gas-phase dissociation Rh(MeCp)(CO) → Rh(CO) + MeCp; PBE0-D3(BJ)//ωB97X-D3(BJ) (remark: not checked against measurements; a ground state's spin is unsure); BDE at 0 K 2.90 eV
halite-type GaN with antimony replacing 8.33% of the host cations, 0 GPa, Ga44Sb4N48 quasirandom supercell, single configuration; DFT-LDA (remark: not checked against measurements); a-axis lattice constant 4.262 Å
the reaction Ni(acac)* → Ni* + acac* on Ni(111), acac: acetylacetonate; optB88-vdW//rev-vdW-DF2 (remark: the same calculation in rev-vdW-DF2 missed its lab check); transition-state energy relative to the adsorbed reactant 0.82 eV
Ru(PF3)3 adsorbed on the Ru (0001) facet; rev-vdW-DF2 (remark: some starts fell apart, so it may be short-lived); Bader charge on the adsorbate (net) -0.26 e; adsorbate-induced work function change, one adsorbate per 1.59 nm² 0.28 eV; ω_max of the adsorbate (harmonic) 855 cm^-1
slab model of the orthorhombic Pca21 HfO2 (100) surface (free-standing, 6 cation layers), polar axis c, 1×2 cell, bare, doped with 2 Gd for Hf and 1 O vacancy per 51 Å² cell, dopants in the middle layers; one-shot HSE06 on r2SCAN+rVV10 orbitals and geometries (remark: not checked against measurements; the doped film is only metastable); energy of solution of bixbyite Gd2O3 with formation of monoclinic HfO2 0.723 eV per Gd
reconstructed hydroxylated hexagonal La2O3(0001) (OH-terminated) with 7.5 OH/nm² replaced by F, surface unit cell of 1.20 nm²; r2SCAN+rVV10; vacuum level offset between the modified and unmodified surfaces (modified minus unmodified), referenced to the bulk-like region of the slab 1.07 eV
the reaction SiI2* → SiI* + I* on Si-terminated NbSi2(10-12); harmonic transition-state theory on optB88-vdW//rev-vdW-DF2 (remark: the same calculation in rev-vdW-DF2 missed its lab check on barriers; a pose with a barely broken bond is lower); log10 of the site-normalized backward rate constant in s⁻¹ at unit coverages, 300 °C 4.5
polar orthorhombic (Pca21) HfO2 with La on 6.25% of the cation sites and F on 3.12% of the anion sites, σ = 0, Hf30La2O62F2 SQS (one configuration), homogeneous P reversal through Pbcm, O anions traversing the metal planes; r2SCAN+rVV10 (remark: not checked against measurements); energy barrier for polarization reversal 165.8 meV per formula unit; end-point energy difference of the switching path (final minus initial) at fixed dopant arrangement 7.1 meV per formula unit; ferroelectric polarization Ps along c, half of the total reversal 2P_s 67.5 μC/cm²
fcc copper (100) surface beneath a thin melt-quenched layer of TiN, areal atomic density of layer 45 nm⁻², 2 samples averaged, 102 Å² periodic surface cell; LAK + Boltzmann transport (remark: the same calculation in r2SCAN missed its lab check; a learned potential made the layer; so thin a layer can crystallize, which makes the result depend on the cell); diffuse scattering fraction 1 - p (0 for specular scattering) 0.980; slope of film resistivity versus inverse thickness per surface, thick-film limit 11.18 μΩ cm nm
Rh2Si [Pnma]; RPBE (remark: not checked against measurements); squared Drude plasma frequency (ħω_p)² along a 7.88 eV²; square of the intraband plasma energy along the b axis 7.29 eV²; cc component of the squared intraband plasma frequency, (ħω_p,cc)² 11.2 eV²
β-gallium oxide, point defect Pt_Ga, Wyckoff position 4i, 6-fold coordinated by O, average bond length 2.00 Å; r2SCAN with HSE06 band edges (remark: a further charge may be stable; the carriers may be the host's own; a charge may not be stable); maximum stable charge state, q_max 2 e
Sn-doped ZnO (P63mc, 2.78% of Zn sites substituted, 1.2×10²¹ cm⁻³), neutral dopants arranged periodically, fixed undoped r2SCAN cell, without spin-orbit interaction; LAK on r2SCAN geometries (remark: not checked against measurements; the conduction band edge is ill-defined); E(lowest split CBM level, doped) − E_CBM(undoped) -0.463 eV; spectral weight of the lowest sublevel of the split CBM 79 %; doping-induced shift of the second-lowest level of the split conduction band edge 1.155 eV; spectral weight of the second-lowest level of the split conduction band edge 20 %
NO adsorbate on a Mo/Si-terminated (110) slab of tetragonal MoSi2; detailed balance with unit sticking on rev-vdW-DF2 (remark: this method missed its lab check on binding energies; some starts fell apart, so it may be short-lived); base-10 logarithm of the desorption rate constant in s⁻¹ at 200 °C -16.1; base-10 logarithm of the desorption rate constant in s⁻¹ at 300 °C -10.3; base-10 logarithm of the desorption rate constant in s⁻¹ at 400 °C -6.2
reaction HCOCl(g) + e⁻ → ClCO⁺(g) + H(g) + 2e⁻; B2GP-PLYP-D3(BJ)//ωB97X-D3(BJ) (remark: not checked against measurements); 0 K thermochemical threshold energy 12.08 eV
PF3 on the (111) surface of rhodium precovered with 4.0 iodine atoms per nm², 1.01 nm² surface supercell; RPBE//rev-vdW-DF2 (remark: the same calculation in rev-vdW-DF2 missed its lab check on clean surfaces); energy of adsorption (negative = exothermic) -0.87 eV; change in adsorption energy relative to the clean surface (positive = weaker binding) 0.33 eV
non-crystalline Ga-Zn oxide of metal composition Ga:Zn = 1:5, O atom (bonded to 1 Ga and 2 Zn; 3.83 Å from the defect) at an O vacancy (charge 0; the missing O was bonded to 4 Zn; nearest metals Zn at 1.6 Å, Zn at 1.7 Å, Zn at 1.7 Å, Zn at 1.9 Å and Zn at 3.7 Å); HSE06 on r2SCAN geometries (remark: such values missed their lab check; a learned potential made the glass); NQCC C_Q for ¹⁷O -4.57 MHz